{"formula": "AgAuS₈V₄", "sg": "Cm, No. 8", "xc": "HLE17", "electronic DOS in a window of about ±0.4 eV centered on the Fermi energy [states/eV per atom]": 0.646}